r²SCAN+rVV10 gives the reaction O-H* + SiH3(nBu) → O-SiH2(nBu)* + H2 (SiH3(nBu) = butylsilane) on non-crystalline SiO$_{2}$ with 4.1 surface OH groups per square nanometer (surface cell area 1.45 nm²) (remark: one patch of a glass that a learned potential made; the slab has a lower form) a Bader charge of the reacting Si atom at the transition state of 2.90 e. r²SCAN+rVV10 gives the reaction iPrOH → OiPr* + H* (by O-H scission, opening one of the surface's Si-N bonds; iPrOH = isopropanol) on amorphous Si$_{3}$N$_{4}$ with 4.3 NH$_{2}$ and 4.3 NH per 100 Å² of surface (surface cell area 1.16 nm²) (remark: one patch of a glass that a learned potential made; the slab has a lower form) a Bader charge of the reacting Si atom at the transition state of 3.15 e, a Bader charge of the reacting N atom at the transition state of -1.73 e, a Bader charge of the reacting O atom at the transition state of -1.24 e and a Bader charge of the reacting H atom at the transition state of 0.49 e.